DFT results

Within PBEsol, a 2-atom Au cluster adsorbed on Si(111) whose top Si atoms each carry one CH3 (lowest-energy geometry found, no chemical reaction with the support) (remark: the same calculation in r2SCAN+rVV10 missed its lab check; may include a change of the surface itself; an atom lies within the surface; includes the cost of raising sunken adatoms to the surface; the intact adatom is only metastable) is found to have an energy released per atom when isolated adatoms aggregate into the cluster (positive if exothermic) of 0.47 eV and an E_(N−1) + E1 − EN (adsorbed clusters and isolated adatom) of 0.95 eV.
a 4-atom Mg cluster on α-cristobalite SiO2(101) with 4.9 F per nm² (lowest form found, unreacted with the surface) was studied in PBEsol (remark: the same calculation in r2SCAN+rVV10 missed its lab check), where its energy released per atom when isolated adatoms aggregate into the cluster (positive if exothermic) equals 0.43 eV, its E_(N−1) + E1 − EN (adsorbed clusters and isolated adatom) equals 1.07 eV, its energy per atom relative to the bulk metal equals 1.24 eV, its mean adsorption energy per atom relative to free atoms (positive = exothermic) equals 0.48 eV and its energy to split into supported clusters of 2 and 2 atoms equals 1.40 eV.
Within HSE06+D3(BJ)//r²SCAN+rVV10, Mo_6/GaN(10-10) (clean surface) (lowest-energy geometry found, no chemical reaction with the support) (remark: the same calculation in r2SCAN+rVV10 missed its lab check; the intact adatom is only metastable; a larger cell may hold a lower, longer shape; the program warned about an electronic state; the flat form isn't level) is found to have an energy released per atom when isolated adatoms aggregate into the cluster (positive if exothermic) of 1.47 eV.
Sn_4 on single-layer WS2 (lowest-energy geometry found, no chemical reaction with the support) was studied in r²SCAN+rVV10 (remark: this method missed its lab check; the flat form isn't level), where its energy released per atom when isolated adatoms aggregate into the cluster (positive if exothermic) equals 1.48 eV, its E_(N−1) + E1 − EN (adsorbed clusters and isolated adatom) equals 2.36 eV, its mean adsorption energy per atom relative to free atoms (positive = exothermic) equals 2.49 eV and its energy to split into supported clusters of 2 and 2 atoms equals 2.64 eV.
Within HSE06+D3(BJ)//r²SCAN+rVV10, a supported Pd_4 cluster on 1L PtSe2 (1T polytype) (lowest-energy geometry found, no chemical reaction with the support) (remark: the same calculation in r2SCAN+rVV10 missed its lab check) is found to have an energy released per atom when isolated adatoms aggregate into the cluster (positive if exothermic) of 0.25 eV and a mean adsorption energy per atom relative to free atoms (positive = exothermic) of 2.57 eV.
Sb_6/β-Si3N4(0001) (bare surface) (lowest-energy geometry found, no chemical reaction with the support) was studied in HSE06+D3(BJ)//r²SCAN+rVV10 (remark: the same calculation in r2SCAN+rVV10 missed its lab check; a larger cell may hold a lower, longer shape; the surface is metastable, as it has a lower form; the flat form isn't level), where its energy released per atom when isolated adatoms aggregate into the cluster (positive if exothermic) equals 0.63 eV, its mean adsorption energy per atom relative to free atoms (positive = exothermic) equals 3.88 eV and its energy to split into supported clusters of 4 and 2 atoms equals -1.66 eV.
Within PBEsol, Pt(111)-supported Ta6 cluster (lowest-energy geometry found, no chemical reaction with the support) (remark: the same calculation in r2SCAN+rVV10 missed its lab check; a larger cell may hold a lower, longer shape; rests on an intact structure that is metastable against reacting with the surface) is found to have an energy released per atom when isolated adatoms aggregate into the cluster (positive if exothermic) of -0.35 eV, an E_(N−1) + E1 − EN (adsorbed clusters and isolated adatom) of -0.34 eV, an energy per atom relative to the bulk metal of 0.56 eV, a mean adsorption energy per atom relative to free atoms (positive = exothermic) of 8.37 eV, an energy to split into supported clusters of 4 and 2 atoms of 0.28 eV and an energy to split into supported clusters of 3 and 3 atoms of 0.62 eV.
Rh(111)-supported Mg3 cluster (lowest-energy geometry found, no chemical reaction with the support) was studied in r²SCAN+rVV10 (remark: this method missed its lab check; the slab's magnetism may be an artefact), where its energy released per atom when isolated adatoms aggregate into the cluster (positive if exothermic) equals -0.02 eV, its E_(N−1) + E1 − EN (adsorbed clusters and isolated adatom) equals 0.00 eV, its energy per atom relative to the bulk metal equals -1.00 eV and its mean adsorption energy per atom relative to free atoms (positive = exothermic) equals 2.81 eV.